First-principles data

| compound | case | functional | remark | total electron-impact ionization cross section Q_ion(15 eV) [Å²] | total electron-impact ionization cross section Q_ion(20 eV) [Å²] | total electron-impact ionization cross section Q_ion(30 eV) [Å²] | total electron-impact ionization cross section Q_ion(50 eV) [Å²] | total electron-impact ionization cross section Q_ion(70 eV) [Å²] | total electron-impact ionization cross section Q_ion(100 eV) [Å²] |
|---|---|---|---|---|---|---|---|---|---|
| gaseous CF2Cl2 | name: dichlorodifluoromethane | binary-encounter-Bethe (BEB) theory on Hartree-Fock orbitals with an ωB97M-V threshold | not checked against measurements | 0.487 | 2.05 | 4.84 | 7.67 | 8.60 | 8.76 |
| gaseous SiF3(OCH2CF3) | name: trifluoro(2,2,2-trifluoroethoxy)silane | binary-encounter-Bethe (BEB) theory on Hartree-Fock orbitals with an ωB97M-V threshold | not checked against measurements | 0.130 | 0.854 | 4.33 | 8.71 | 10.7 | 11.7 |
| gaseous SiHF2Cl | name: chlorodifluorosilane | binary-encounter-Bethe (BEB) theory on Hartree-Fock orbitals with an ωB97M-V threshold | not checked against measurements | 0.303 | 1.47 | 3.88 | 6.21 | 6.98 | 7.13 |
| gaseous CoF3 | name: cobalt trifluoride | binary-encounter-Bethe (BEB) theory on Hartree-Fock orbitals with an ωB97M-V threshold | not checked against measurements; Hartree-Fock's electronic state may differ from DFT's | 0.0273 | 0.422 | 1.98 | 3.87 | 4.76 | 5.27 |
| gaseous AlF3(NHMe2) | name: (dimethylamine)trifluoroaluminium | binary-encounter-Bethe (BEB) theory on Hartree-Fock orbitals with an ωB97M-V threshold | not checked against measurements | 0.190 | 1.81 | 5.69 | 9.75 | 11.2 | 11.7 |
| gaseous SnCl4 | name: tin tetrachloride | binary-encounter-Bethe (BEB) theory on Hartree-Fock orbitals with an ωB97M-V threshold | not checked against measurements | 1.37 | 5.22 | 10.3 | 14.3 | 15.0 | 14.3 |
| gaseous (CF3)2CHOH | name: hexafluoroisopropanol | binary-encounter-Bethe (BEB) theory on Hartree-Fock orbitals with an ωB97M-V threshold | not checked against measurements | 0.148 | 0.817 | 3.97 | 8.17 | 10.1 | 11.2 |
| gaseous Mo(CF3)F5 | name: pentafluoro(trifluoromethyl)molybdenum | binary-encounter-Bethe (BEB) theory on Hartree-Fock orbitals with an ωB97M-V threshold | not checked against measurements; Hartree-Fock's electronic state may differ from DFT's | 0.145 | 0.589 | 3.82 | 8.10 | 10.2 | 11.4 |
| gaseous SiMeF3 | name: trifluoro(methyl)silane | binary-encounter-Bethe (BEB) theory on Hartree-Fock orbitals with an ωB97M-V threshold | not checked against measurements | 0.120 | 0.940 | 3.39 | 6.02 | 7.05 | 7.43 |
| gaseous NbF5(CO) | name: carbonylpentafluoroniobium | binary-encounter-Bethe (BEB) theory on Hartree-Fock orbitals with an ωB97M-V threshold | not checked against measurements; its ionization threshold is unsure; Hartree-Fock's electronic state may differ from DFT's | 0.0215 | 0.547 | 3.60 | 7.19 | 8.91 | 9.85 |
| gaseous TeO2F2 | name: difluorodioxotellurium | binary-encounter-Bethe (BEB) theory on Hartree-Fock orbitals with an ωB97M-V threshold | not checked against measurements | 0.124 | 1.02 | 3.30 | 5.83 | 6.88 | 7.31 |
| gaseous TaH2F3 | name: trifluorodihydridotantalum | binary-encounter-Bethe (BEB) theory on Hartree-Fock orbitals with an ωB97M-V threshold | not checked against measurements; Hartree-Fock's electronic state may differ from DFT's | 0.310 | 1.23 | 3.54 | 5.78 | 6.69 | 7.06 |
| gaseous CH4 | name: methane | binary-encounter-Bethe (BEB) theory on Hartree-Fock orbitals with an ωB97M-V threshold | not checked against measurements | 0.157 | 1.08 | 2.34 | 3.36 | 3.57 | 3.46 |
| gaseous TiF3Cl | name: chlorotrifluorotitanium | binary-encounter-Bethe (BEB) theory on Hartree-Fock orbitals with an ωB97M-V threshold | not checked against measurements; Hartree-Fock's electronic state may differ from DFT's | 0.389 | 1.54 | 4.18 | 6.80 | 7.80 | 8.16 |
| gaseous CH3CHF2 | name: 1,1-difluoroethane | binary-encounter-Bethe (BEB) theory on Hartree-Fock orbitals with an ωB97M-V threshold | not checked against measurements | 0.143 | 0.978 | 3.04 | 5.29 | 6.15 | 6.45 |
| gaseous TiF3(OH) | name: trifluoro(hydroxo)titanium | binary-encounter-Bethe (BEB) theory on Hartree-Fock orbitals with an ωB97M-V threshold | not checked against measurements; Hartree-Fock's electronic state may differ from DFT's | 0.0870 | 0.725 | 2.93 | 5.34 | 6.44 | 7.03 |
| gaseous CuHF | name: fluorohydridocopper | binary-encounter-Bethe (BEB) theory on Hartree-Fock orbitals with an ωB97M-V threshold | not checked against measurements; Hartree-Fock's electronic state may differ from DFT's | 0.225 | 0.966 | 2.25 | 3.50 | 3.98 | 4.16 |
| gaseous HfF3Cl | name: chlorotrifluorohafnium | binary-encounter-Bethe (BEB) theory on Hartree-Fock orbitals with an ωB97M-V threshold | not checked against measurements; Hartree-Fock's electronic state may differ from DFT's | 0.435 | 1.78 | 4.59 | 7.32 | 8.38 | 8.72 |
| gaseous CdF2 | name: cadmium difluoride | binary-encounter-Bethe (BEB) theory on Hartree-Fock orbitals with an ωB97M-V threshold | not checked against measurements | 0.0740 | 0.880 | 2.58 | 4.56 | 5.42 | 5.85 |
| gaseous B(OH)3 | name: trihydroxyborane | binary-encounter-Bethe (BEB) theory on Hartree-Fock orbitals with an ωB97M-V threshold | not checked against measurements | 0.308 | 1.35 | 3.50 | 5.67 | 6.48 | 6.72 |
| gaseous SeOF3 | name: trifluorooxoselenium | binary-encounter-Bethe (BEB) theory on Hartree-Fock orbitals with an ωB97M-V threshold | not checked against measurements | 0.0796 | 0.638 | 2.62 | 5.00 | 6.07 | 6.59 |
| gaseous HfFCl3 | name: trichlorofluorohafnium | binary-encounter-Bethe (BEB) theory on Hartree-Fock orbitals with an ωB97M-V threshold | not checked against measurements; Hartree-Fock's electronic state may differ from DFT's | 0.828 | 3.90 | 8.18 | 11.8 | 12.7 | 12.5 |
| gaseous CF3CF2CHF2 | name: 1,1,1,2,2,3,3-heptafluoropropane | binary-encounter-Bethe (BEB) theory on Hartree-Fock orbitals with an ωB97M-V threshold | not checked against measurements; its ionization threshold is unsure | 0.0913 | 0.543 | 3.39 | 7.39 | 9.34 | 10.4 |
| gaseous GeF(OH)3 | name: fluorotrihydroxygermane | binary-encounter-Bethe (BEB) theory on Hartree-Fock orbitals with an ωB97M-V threshold | not checked against measurements | 0.163 | 1.36 | 4.04 | 6.83 | 7.92 | 8.30 |
| gaseous C2F5COF | name: pentafluoropropionyl fluoride | binary-encounter-Bethe (BEB) theory on Hartree-Fock orbitals with an ωB97M-V threshold | not checked against measurements | 0.105 | 0.605 | 3.36 | 7.23 | 9.11 | 10.2 |
| gaseous NF2 | name: nitrogen difluoride | binary-encounter-Bethe (BEB) theory on Hartree-Fock orbitals with an ωB97M-V threshold | not checked against measurements | 0.0690 | 0.311 | 1.26 | 2.52 | 3.12 | 3.44 |
| gaseous NbOF3 | name: trifluorooxoniobium | binary-encounter-Bethe (BEB) theory on Hartree-Fock orbitals with an ωB97M-V threshold | not checked against measurements; Hartree-Fock's electronic state may differ from DFT's | 0.180 | 0.924 | 3.19 | 5.64 | 6.77 | 7.35 |
| gaseous HfF4(NCMe) | name: (acetonitrile)tetrafluorohafnium | binary-encounter-Bethe (BEB) theory on Hartree-Fock orbitals with an ωB97M-V threshold | not checked against measurements; its ionization threshold is unsure; Hartree-Fock's electronic state may differ from DFT's | 0.192 | 1.72 | 5.69 | 9.85 | 11.6 | 12.3 |
| gaseous ClCN | name: cyanogen chloride | binary-encounter-Bethe (BEB) theory on Hartree-Fock orbitals with an ωB97M-V threshold | not checked against measurements | 0.412 | 1.54 | 3.49 | 5.23 | 5.71 | 5.67 |
| gaseous C2F5CN | name: pentafluoropropionitrile | binary-encounter-Bethe (BEB) theory on Hartree-Fock orbitals with an ωB97M-V threshold | not checked against measurements; its ionization threshold is unsure | 0.143 | 0.902 | 3.59 | 7.12 | 8.72 | 9.54 |
| gaseous GaF2(OH) | name: difluoro(hydroxo)gallium | binary-encounter-Bethe (BEB) theory on Hartree-Fock orbitals with an ωB97M-V threshold | not checked against measurements | 0.104 | 0.817 | 2.63 | 4.64 | 5.55 | 6.00 |
| gaseous HfF4(CO) | name: carbonyltetrafluorohafnium | binary-encounter-Bethe (BEB) theory on Hartree-Fock orbitals with an ωB97M-V threshold | not checked against measurements; its ionization threshold is unsure; Hartree-Fock's electronic state may differ from DFT's | 0.0296 | 0.729 | 3.57 | 6.76 | 8.27 | 9.06 |